Formula  Space group  Case  Method  Remark  Result
Ta(110) with 7.3×10¹⁴ F/cm² on its terrace  -  etch step *TaO + *F → TaOF(g) (the Ta is an adatom, and takes F from the terrace), lateral cell area of 1.23 nm²  r²SCAN+rVV10  -  zero-point correction to the activation barrier -0.03 eV; zero-point correction to the reaction energy to the separated products -0.04 eV
Cu substituting for Si at the coincidence interface of B20 CoSi(001) with Ti-terminated TiN(111)  -  one impurity atom per 1.15 nm², near-coincidence match of 6:15 surface cells, in-plane rotation 0°, misfit accommodated by straining TiN 1.5% and -2.4%  PBEsol  not checked against measurements; an idealized interface, with no sites tried inside the TiN; the interface was relaxed in a higher electronic state  segregation energy at the most stable site, relative to a substitutional site in bulk CoSi (negative = favorable segregation) -0.59 eV
A-La2O3  -  point defect Cu_La, M_tot = 1 μ_B at q = -1, M_tot = 0 μ_B at q = -2  r2SCAN  it has rearranged away from the named sites; such energies were too low in their lab check  vertical emission energy for radiative electron capture at charge state -1 0.56 eV; vertical absorption energy for exciting an electron from the defect at charge -2 to the conduction band 3.82 eV
hexagonal VN  #187  interstitial titanium (Ti_i) diffusion  optB86b-vdW on r²SCAN geometries  not checked against measurements; a lower path may be missing  activation energy for migration within the (001) plane 1.09 eV; formation energy of the highest transition state for Ti migration, referenced to bulk Ti 9.75 eV; migration barrier for purely interstitial diffusion, without occupying a host lattice site 1.23 eV
Zn2SnO4 (P4122) with Ti on 6.25% of the Zn sites (1.5×10²¹ cm⁻³)  -  periodic array of neutral dopants, site beside 6 O, at the undoped r2SCAN lattice, site symmetry 2, no spin-orbit coupling  r2SCAN  the same calculation in HSE06 missed its lab check  m*_opt ∥ c (undoped host, rigid bands, same n) 0.465 m0; optical effective mass for E ⊥ c (pure host, rigid bands, equal electron count) 0.474 m0
am-Ga2O3  -  Ga atom (neighbours O at 1.86, 1.91, 1.91 and 1.92 Å; nearest metal Ga at 2.82 Å; 1.78 Å from the defect) at an O vacancy with one H 2.9 Å away (charge 0; as H on metal; the missing O was bonded to 3 Ga; the metals nearest to the vacant site are Ga at 1.4 Å, Ga at 1.8 Å, Ga at 2.6 Å, Ga at 3.4 Å and Ga at 3.5 Å)  HSE06 on r²SCAN geometries  a learned potential made the glass; this form is never the stable one in HSE06  atomic s spin population ρs in the PAW sphere 0.019 electrons; p-electron spin moment of the atom within its PAW sphere 0.036 electrons; d component of the site-projected spin magnetisation (PAW sphere) 0.021 electrons
cyclo[C(CH3)(SiCl)CHCHCHCH] on ZrSi2(021), Si-terminated, axes c < a < b  -  -  rev-vdW-DF2  -  shortest Si(adsorbate)–Si(surface) bond length 2.40 angstrom; nearest-neighbour Si_ads–Zr_surf distance 2.69 angstrom; nearest-neighbour C_ads–Si_surf distance 2.02 angstrom; nearest-neighbour C_ads–Zr_surf distance 2.62 angstrom; nearest-neighbour H_ads–Zr_surf distance 2.34 angstrom; longest C-C bond length in the adsorbate 1.53 angstrom
4H-SiC  -  O_i–C_i center, overall spin moment 0 μB when the defect charge is 0, 1 μB when it is -1, metastable arrangement when it is 0  r2SCAN  -  ΔQ (0/-1) 0.72 amu^½ Å; largest atomic displacement between the 0 and -1 charge states 0.06 angstrom
F diffusion along the Σ7 (21-30)[0001] symmetric tilt grain boundary in hcp Ru  -  -  PBEsol  the same calculation in r2SCAN missed its lab check  excess energy of F on a substitutional site over the most favorable F configuration there 0.00 eV; energy of the F–vacancy pair on the Ru lattice sites above the F ground-state configuration there 0.60 eV; energy difference between interstitial F and the most stable state of F there 0.08 eV
IrAl  Pm-3m  free-standing 2 nm diameter [111] nanowire, 122 atoms per repeat, as Al61Ir61, 300 K, current along the wire  PBEsol on rescaled r²SCAN geometries  not checked against measurements  G_ball 9.43 G₀; ballistic conductance per unit area 0.232 ×10¹⁵ S/m²; area-normalized ballistic conductance relative to bulk 0.714; conductivity relative to bulk at the same constant relaxation time 0.294
monoclinic HfO2  -  Sc_Hf–Lu_Hf center, defect charge -1, electron spin 1/2, point symmetry ~C1  DD-PBE0 on HSE06 geometries  this charge is never the stable one  sum of Hf atomic spin populations -0.01 electrons; sum of Lu atomic spin populations 0.00 electrons; sum of O atomic spin populations 1.03 electrons; sum of Sc atomic spin populations -0.01 electrons
reaction NiCp(NO)* → Ni(Cp)* + NO* on Ni/Si-terminated NiSi(111) precovered with 5.2 Cl per nm²  -  simulation cell of 1.16 nm² in the surface plane  harmonic transition-state theory on RPBE//rev-vdW-DF2  the layer rearranges into a higher form than its reference, and a lower one may exist; the search may have missed a lower arrangement of the layer; may be too fast, as any rise to the separated fragments isn't counted  log₁₀ of the reaction probability per gas-surface collision at 300 °C, without blocking by the layer -15.0
H interstitial defect in the vicinity of the nitrided SiO2/4H-SiC{0001} polar-face interface  -  nitrided SiO2/4H-SiC(000-1) interface 2 (C face), 0.3 Å into the a-SiO2, bound to 1 N in the +1 charge state and 1 C in the -1 state  HSE06  one site in one model; a metastable level; includes a wider rearrangement of the stack; its rebonding leaves an atom further out short of a bond; this method missed its lab check  vertical 0-to--1 level measured from the valence band maximum of 4H-SiC 2.06 eV; lattice relaxation energy following the vertical 0 → -1 transition 0.56 eV; ΔQ (0/-1) 3.1 amu^½ Å
adsorbed Si2Cl6 on tetragonal MoSi2(112) (Si termination, 12.1 F/nm² preadsorbed)  -  simulation cell of 1.24 nm² in the surface plane  rev-vdW-DF2  this method missed its lab check on clean surfaces; the surface itself rearranges; may include a further rebuilding of the surface  surface binding energy of the adsorbate, Eb (negative if bound) -0.58 eV; ΔE_ads relative to the clean surface (positive = weaker adsorption) 0.00 eV
interstitial H near the SiO2/Si0.75Ge0.25(001) interface, with the Si0.75Ge0.25 strained to Si  -  0.6 Å into the amorphous SiO2 from interface 1, bonded to 1 Si at charge +1, bonded to 1 Si at charge -1, Fermi level at the VBM of Si0.75Ge0.25, against H2 molecules  r2SCAN  one site in one model; includes a wider rearrangement of the stack; not checked against measurements  ΔEf, charge state +1 -0.14 eV
amorphous multicomponent oxide with In, Ga and Zn cations in a mole ratio of 5:1:3  -  O atom (bonded to 2 In and 1 Ga at 1.87 to 2.14 Å), non-defective cell, melt-quench realization 6  r²SCAN with semicore states  such values missed their lab check; a learned potential made the glass  electric quadrupole coupling constant C_Q of the O-17 nucleus 2.93 MHz
InP(110) (clean surface)  -  surface In atom (bonded to 3 P, and to N of the adsorbate; 0.3 Å below the adsorbate-free surface's top heavy atom) beside intact adsorbed HfCp(NMe2)3, adsorbed at a surface density of 0.68 × 10¹⁴ per cm²  r²SCAN ΔSCF on r²SCAN+rVV10 geometries  its lab check passed, but had no case like this  In 3d5/2 chemical shift referenced to the substrate's own In 3d5/2 line -0.10 eV; initial-state part of BE(In 3d5/2) − BE(substrate In 3d5/2) -0.28 eV; final-state component of the In 3d5/2 CLS (referenced to the substrate line) 0.18 eV
vapor-phase ligand metathesis of AlF3 with SiCl(CH3)3 giving AlClF2 and SiF(CH3)3  -  -  transition-state theory with Eckart tunneling on PW6B95-D3(BJ)//ωB97X-D3(BJ)  not checked against measurements; overstated, as the saddle lies below the reactants  log10 k at 100 °C (high-pressure limit, k in cm³ molecule⁻¹ s⁻¹) -11.1; log10 k at 200 °C (high-pressure limit, k in cm³ molecule⁻¹ s⁻¹) -11.8; log10 k at 300 °C (high-pressure limit, k in cm³ molecule⁻¹ s⁻¹) -12.2; log10 k at 400 °C (high-pressure limit, k in cm³ molecule⁻¹ s⁻¹) -12.5
amorphous Si2N2O with 1.7 NH2, 3.4 OH and 3.4 NH per nm²  -  etch step (*NH)(*O)SiF2 + HF(g) + HF(g) → (*O)SiF3···*NH2 + HF(g) (HF adding across the Si-N back bond, with a second HF as the proton's relay; once the site has reacted with 1 HF), at the Si that starts bonded to F at 1.58, F at 1.60, O at 1.62 and N at 1.68 Å, 1.18 nm² cell  transition-state theory on HSE06-D3(BJ)//r²SCAN+rVV10  r2SCAN+rVV10 missed its lab check on barriers; a higher saddle may lie on the way; a proton is already shared or passed in the adsorbed state; its edge-sharing tetrahedra may be unusually reactive; one patch of a glass that a learned potential made; one site of one small amorphous model; the surface is metastable, as it has a lower form  log10 of the rate constant in s⁻¹ for passage from the adsorbed state through the TS at 25 °C -11.8; log10 of the rate constant in s⁻¹ for passage from the adsorbed state through the TS at 250 °C -1.5; log10 of the rate constant in s⁻¹ for passage from the adsorbed state through the TS at 600 °C 3.9
hafnon (HfSiO4)  -  B_Si–Al_Si center, charge -1, spin 1/2, about Cs symmetry, nucleus: Hf with 8 O at 2.07 to 2.31 Å, 2.31 Å from the atom with the most spin  PBEsol on HSE06 geometries  -  spin-up minus spin-down electron count in the atom's Voronoi cell -0.007 electrons
4-layer GaSe in the AbbA-BaaB-AbbA-BaaB stacking order  -  stacking listed bottom to top, anions in uppercase  optB86b-vdW  not checked against measurements; sensitive to the choice of valence shells  vdW gap d_vdW between layers 1 and 2 from the bottom (atomic plane to atomic plane) 3.254 angstrom; vdW gap d_vdW between layers 2 and 3 from the bottom (atomic plane to atomic plane) 3.246 angstrom; vdW gap d_vdW between layers 3 and 4 from the bottom (atomic plane to atomic plane) 3.254 angstrom
N_O near the a-HfO2/a-InGaZn4O7 interface  -  1.7 Å from interface 2 in a-HfO2, coordinated by 3 Hf  TASK  one site in one model; includes a wider rearrangement of the stack; not converged with the cell's size; its depth differs with its charge; the same calculation in HSE06 missed its lab check  U_eff (q = +3) -1.69 eV; U_eff (q = +2) 0.29 eV; U_eff (q = +1) 0.47 eV
Sn(OH)3-OIn(OH)2(H2O) cluster (model of an In-, Ga-, Zn- or Sn-based oxide such as IGZO or ITO) undergoing Sn-O bond cleavage by H3PO4 in aqueous solution  -  3 additional explicit water molecules, 1 M etchant, pathway in which the metal first binds the incoming group  LC-ωPBE-D3(BJ)/SMD//B3LYP-D4  this method missed its lab check; the metal has fewer neighbors than in many solids, so may react far more easily than its film; the metal may hold too few waters; ωB97M-V's barriers on metals are below measured ones; forms with a further bridge, which can be much lower, were left out  Gibbs free energy barrier at 25 °C (largest rise from the reactants or any preceding minimum, including off-path minima) 62.5 kJ/mol; per-bond log10 TST rate (rate in s⁻¹) for 1 M etchant at T = 25 °C 1.9
Co  Fm-3m  in tension along [100], other stresses relaxed  PBEsol  past the first instability in PBEsol  lateral strain in the [010] direction at 15% elongation -3.8 %; lateral strain in the [010] direction at 17.5% elongation -4.2 %; lateral strain in the [010] direction at 20% elongation -4.5 %; lateral strain in the [010] direction at 22.5% elongation -4.8 %; lateral strain in the [010] direction at 25% elongation -5.2 %; lateral strain in the [010] direction at 27.5% elongation -5.5 %